Simulation summary

With scalar-relativistic PBE0, we obtain for a two-atom system of uncharged C and Co in free space (lowest electronic state found, head-on collision, by centre-of-mass energy) (remark: not checked against measurements) a distance of closest approach (at 1 eV) of 1.187 Å, a distance of closest approach (at 3 eV) of 1.135 Å, a distance of closest approach (at 10 eV) of 1.022 Å, a distance of closest approach (at 30 eV) of 0.870 Å, a distance of closest approach (at 100 eV) of 0.686 Å and a distance of closest approach (at 300 eV) of 0.521 Å.
With scalar-relativistic ωB97M-V, we obtain for a two-atom system of uncharged As and Te in free space (lowest electronic state found, head-on collision, by centre-of-mass energy) (remark: not checked against measurements) a distance of closest approach (at 1000 eV) of 0.665 Å and a distance of closest approach (at 3000 eV) of 0.4701 Å.
Calculations on an isolated pair of neutral K and Ru atoms (lowest electronic state found, head-on collision, by centre-of-mass energy) with scalar-relativistic CCSD(T) (remark: not checked against measurements) yield a distance of closest approach (at 3000 eV) of 0.3907 Å.
Calculations on a two-atom system of uncharged Kr and In in free space (lowest electronic state found, head-on collision, by centre-of-mass energy) with scalar-relativistic r2SCAN (remark: not checked against measurements) yield a distance of closest approach (at 1 eV) of 2.486 Å, a distance of closest approach (at 3 eV) of 2.172 Å, a distance of closest approach (at 10 eV) of 1.820 Å, a distance of closest approach (at 30 eV) of 1.507 Å, a distance of closest approach (at 100 eV) of 1.181 Å and a distance of closest approach (at 300 eV) of 0.923 Å.
With scalar-relativistic PBE0, we obtain for a two-atom system of uncharged Ge and Ba in free space (lowest electronic state found, head-on collision, by centre-of-mass energy) (remark: not checked against measurements) a distance of closest approach (at 1000 eV) of 0.667 Å and a distance of closest approach (at 3000 eV) of 0.4713 Å.
Calculations on a two-atom system of uncharged Cl and Ir in free space (lowest electronic state found, head-on collision, by centre-of-mass energy) with scalar-relativistic r2SCAN (remark: not checked against measurements; lacks spin-orbit coupling, which matters here) yield a distance of closest approach (at 1 eV) of 1.660 Å, a distance of closest approach (at 3 eV) of 1.602 Å, a distance of closest approach (at 10 eV) of 1.472 Å, a distance of closest approach (at 30 eV) of 1.291 Å and a distance of closest approach (at 100 eV) of 1.053 Å.
Calculations on an isolated pair of neutral As and Xe atoms (lowest electronic state found, head-on collision, by centre-of-mass energy) with scalar-relativistic ωB97M-V (remark: not checked against measurements) yield a distance of closest approach (at 1 eV) of 2.750 Å, a distance of closest approach (at 3 eV) of 2.191 Å, a distance of closest approach (at 10 eV) of 1.829 Å, a distance of closest approach (at 30 eV) of 1.528 Å, a distance of closest approach (at 100 eV) of 1.197 Å and a distance of closest approach (at 300 eV) of 0.923 Å.
Calculations on an isolated pair of neutral Ge and Cd atoms (lowest electronic state found, head-on collision, by centre-of-mass energy) with scalar-relativistic Hartree-Fock (remark: not checked against measurements) yield a distance of closest approach (at 1000 eV) of 0.637 Å and a distance of closest approach (at 3000 eV) of 0.4589 Å.
Calculations on an isolated pair of neutral Kr and Au atoms (lowest electronic state found, head-on collision, by centre-of-mass energy) with scalar-relativistic CCSD(T) (remark: not checked against measurements) yield a distance of closest approach (at 1 eV) of 2.281 Å, a distance of closest approach (at 3 eV) of 2.019 Å, a distance of closest approach (at 10 eV) of 1.738 Å, a distance of closest approach (at 30 eV) of 1.479 Å, a distance of closest approach (at 100 eV) of 1.195 Å and a distance of closest approach (at 300 eV) of 0.954 Å.
Calculations on a two-atom system of uncharged B and Pt in free space (lowest electronic state found, head-on collision, by centre-of-mass energy) with scalar-relativistic LDA (remark: not checked against measurements; lacks spin-orbit coupling, which matters here) yield a distance of closest approach (at 1 eV) of 1.287 Å, a distance of closest approach (at 3 eV) of 1.252 Å, a distance of closest approach (at 10 eV) of 1.163 Å, a distance of closest approach (at 30 eV) of 1.022 Å and a distance of closest approach (at 100 eV) of 0.823 Å.
With scalar-relativistic MP2, we obtain for a two-atom system of uncharged F and Lu in free space (lowest electronic state found, head-on collision, by centre-of-mass energy) (remark: not checked against measurements) a distance of closest approach (at 1000 eV) of 0.4876 Å and a distance of closest approach (at 3000 eV) of 0.3339 Å.
With scalar-relativistic r2SCAN, we obtain for a two-atom system of uncharged Se and Hf in free space (lowest electronic state found, head-on collision, by centre-of-mass energy) (remark: not checked against measurements) a distance of closest approach (at 1000 eV) of 0.670 Å and a distance of closest approach (at 3000 eV) of 0.4943 Å.
Calculations on an isolated pair of neutral H and Ru atoms (lowest electronic state found, head-on collision, by centre-of-mass energy) with scalar-relativistic LDA (remark: not checked against measurements) yield a distance of closest approach (at 1 eV) of 1.072 Å, a distance of closest approach (at 3 eV) of 1.010 Å, a distance of closest approach (at 10 eV) of 0.878 Å, a distance of closest approach (at 30 eV) of 0.709 Å, a distance of closest approach (at 100 eV) of 0.511 Å and a distance of closest approach (at 300 eV) of 0.3417 Å.
Calculations on a two-atom system of uncharged Mo and Hg in free space (lowest electronic state found, head-on collision, by centre-of-mass energy) with scalar-relativistic ωB97M-V (remark: not checked against measurements) yield a distance of closest approach (at 1000 eV) of 0.738 Å and a distance of closest approach (at 3000 eV) of 0.539 Å.
Calculations on a two-atom system of uncharged Ru and Pd in free space (lowest electronic state found, head-on collision, by centre-of-mass energy) with scalar-relativistic PBE0 (remark: not checked against measurements) yield a distance of closest approach (at 1000 eV) of 0.693 Å and a distance of closest approach (at 3000 eV) of 0.4944 Å.
With scalar-relativistic MP2, we obtain for a two-atom system of uncharged S and La in free space (lowest electronic state found, head-on collision, by centre-of-mass energy) (remark: not checked against measurements) a distance of closest approach (at 1000 eV) of 0.583 Å.
With scalar-relativistic PBE0, we obtain for a two-atom system of uncharged V and Kr in free space (lowest electronic state found, head-on collision, by centre-of-mass energy) (remark: not checked against measurements) a distance of closest approach (at 1000 eV) of 0.558 Å and a distance of closest approach (at 3000 eV) of 0.3871 Å.
With scalar-relativistic CCSD(T), we obtain for a two-atom system of uncharged Ne and Pt in free space (lowest electronic state found, head-on collision, by centre-of-mass energy) (remark: not checked against measurements) a distance of closest approach (at 300 eV) of 0.739 Å, a distance of closest approach (at 1000 eV) of 0.524 Å and a distance of closest approach (at 3000 eV) of 0.3584 Å.
With scalar-relativistic CCSD(T), we obtain for a two-atom system of uncharged Se and Sn in free space (lowest electronic state found, head-on collision, by centre-of-mass energy) (remark: not checked against measurements) a distance of closest approach (at 1 eV) of 1.813 Å, a distance of closest approach (at 3 eV) of 1.753 Å, a distance of closest approach (at 10 eV) of 1.617 Å, a distance of closest approach (at 30 eV) of 1.414 Å, a distance of closest approach (at 100 eV) of 1.144 Å and a distance of closest approach (at 300 eV) of 0.908 Å.
Calculations on an isolated pair of neutral Ni and Hg atoms (lowest electronic state found, head-on collision, by centre-of-mass energy) with scalar-relativistic CCSD(T) (remark: not checked against measurements; less sure, as one determinant describes the pair poorly) yield a distance of closest approach (at 3 eV) of 1.907 Å and a distance of closest approach (at 10 eV) of 1.659 Å.
With scalar-relativistic MP2, we obtain for an isolated pair of neutral Ca and Ti atoms (lowest electronic state found, head-on collision, by centre-of-mass energy) (remark: not checked against measurements) a distance of closest approach (at 10 eV) of 1.520 Å, a distance of closest approach (at 30 eV) of 1.239 Å, a distance of closest approach (at 100 eV) of 0.943 Å, a distance of closest approach (at 300 eV) of 0.711 Å, a distance of closest approach (at 1000 eV) of 0.4827 Å and a distance of closest approach (at 3000 eV) of 0.3207 Å.
With scalar-relativistic PBE0, we obtain for a two-atom system of uncharged He and Zr in free space (lowest electronic state found, head-on collision, by centre-of-mass energy) (remark: not checked against measurements) a distance of closest approach (at 1000 eV) of 0.2558 Å and a distance of closest approach (at 3000 eV) of 0.1445 Å.
Calculations on an isolated pair of neutral Br and Y atoms (lowest electronic state found, head-on collision, by centre-of-mass energy) with scalar-relativistic CCSD(T) (remark: not checked against measurements) yield a distance of closest approach (at 3000 eV) of 0.446 Å.
Calculations on an isolated pair of neutral Zn and Cs atoms (lowest electronic state found, head-on collision, by centre-of-mass energy) with scalar-relativistic PBE0 (remark: not checked against measurements) yield a distance of closest approach (at 1 eV) of 2.722 Å, a distance of closest approach (at 3 eV) of 2.241 Å, a distance of closest approach (at 10 eV) of 1.795 Å, a distance of closest approach (at 30 eV) of 1.457 Å, a distance of closest approach (at 100 eV) of 1.135 Å and a distance of closest approach (at 300 eV) of 0.889 Å.